Calculated properties

DFT (r2SCAN) gives the molybdenum germanide MoGe (P213, no. 198) a ΔHf of -0.08 eV per atom.
LAK gives Ba4AsBrCl4 (Cm, no. 8) (remark: doubtful: it includes the strain energy of another functional's geometry) a ΔHf of -2.52 eV per atom.
rVV10 predicts that Sb2S2Te (R3m, no. 160) has a ΔHf of -0.29 eV per atom.
optPBE-vdW gives Zn2Cd4Se3STe2 (C2, no. 5) a ΔHf of -0.58 eV per atom.
MACE-MPA-0 (machine-learned potential) gives Cd7Se6Te (R3m, no. 160) a ΔHf of -0.61 eV per atom.
DFT-LDA gives Zn4HgCdS4Se2 (Cm, no. 8) (remark: doubtful: it includes the strain energy of another functional's geometry) a ΔHf of -0.67 eV per atom.
DFT (r2SCAN) predicts that BeCaSi2N4 (I-4, no. 82) has a ΔHf of -1.15 eV per atom.
DFT (r2SCAN) gives the titanium tantalum aluminum carbide TiTaAlC (P-3m1, no. 164) a ΔHf of -0.73 eV per atom.
r²SCAN-L predicts that HfMoPt4 intermetallic (Pmmm, no. 47) has a ΔHf of -0.66 eV per atom.
DFT (PBEsol) gives In2BAlSb4 (Pm, no. 6) a ΔHf of 0.20 eV per atom.
DFT (r2SCAN) predicts that AuPd2In intermetallic (P4/mmm, no. 123) has a ΔHf of -0.48 eV per atom.
RPA@PBEsol predicts that MgRuGa intermetallic (Pmmm, no. 47) (remark: doubtful: it includes the strain energy of another functional's geometry) has a ΔHf of -0.22 eV per atom.
DFT (PBEsol) gives the tin telluride Sn2Te5 (C2/m, no. 12) a ΔHf of -0.09 eV per atom.
hybrid DFT (HSE06) predicts that Cu2InAlS2Se2 (P1) has a ΔHf of -0.75 eV per atom.
r²SCAN+rVV10 predicts that Ru3Cu2Al5 intermetallic (P2/m, no. 10) has a ΔHf of -0.62 eV per atom.
PET-OMat-S (machine-learned potential) gives CsYTl2I6 (R3) a ΔHf of -1.29 eV per atom.
DFT (PBEsol) gives Lu2LiO3H (Immm, no. 71) a ΔHf of -2.60 eV per atom.
DFT (r2SCAN) gives the barium zinc phosphide Ba3Zn2P4 (C2/m, no. 12) a ΔHf of -1.02 eV per atom.
When Cu2GeS3 (Cc) is measured, the formation enthalpy is -226 kJ/mol (298 K, EMF). PET-OMat-S (machine-learned potential) predicts that Cu2GeS3 (P31m) has a ΔHf of -0.25 eV per atom.
MS2 predicts that ScSeH (P-6m2, no. 187) has a ΔHf of -1.39 eV per atom.
r²SCAN-L gives LaSc3S4 (Pm-3m) a ΔHf of -1.96 eV per atom.
hybrid DFT (HSE06) predicts that Ti2ZrS2Se4 (C2/m, no. 12) (remark: doubtful: it includes the strain energy of another functional's geometry) has a ΔHf of -1.42 eV per atom.
r²SCAN+D3(BJ) gives the indium aluminum nitride InAl2N3 (Imm2, no. 44) a ΔHf of -1.12 eV per atom.
DFT (PBEsol) gives Ru2SiP (P4/mmm, no. 123) a ΔHf of -0.50 eV per atom.
PET-OMAD-S (machine-learned potential) gives cubic cesium germanium bromide (Pm-3m, no. 221) a ΔHf of -1.24 eV per atom.
DFT (PBEsol) gives MgScCuTe3 (P21/m) a ΔHf of -0.75 eV per atom.
DFT (PBEsol) gives GeSn2Te2Se (C2, no. 5) a ΔHf of -0.25 eV per atom.
PET-MAD-S 1.6 (machine-learned potential) gives In5P3As2 (R3m, no. 160) a ΔHf of -0.37 eV per atom.
PET-MAD-S 1.6+D3(BJ) (machine-learned potential) gives Ba2CN2Br2 (C2/m, no. 12) a ΔHf of -1.81 eV per atom.
r²SCAN+rVV10+SOC predicts that BiMg2Ba4AsSb2 (Pm, no. 6) (remark: doubtful: it includes the strain energy of another functional's geometry) has a ΔHf of -1.08 eV per atom.
hybrid DFT (HSE06) predicts that magnesium tin nitride (I-42d, no. 122) (remark: doubtful) has a ΔHf of -0.34 eV per atom.
DFT (PBEsol) predicts that In5AsSb4 (I-4m2, no. 119) has a ΔHf of -0.09 eV per atom.